When Fe on Ga's site next to Zn on Ga's site in wurtzite GaN in P63mc (charge -1, spin 5/2, about Cs symmetry, nucleus: Ga with 4 N at 1.94 to 1.95 Å, 3.19 Å from the atom with the most spin, mean of 2 alike, the lower in isotropic coupling's size of 2 such) is calculated with DD-PBE0 on HSE06 geometries, the CQ(⁶⁹Ga) is -1.85 MHz and the net unpaired spin inside the atomic Voronoi polyhedron is 0.009 electrons.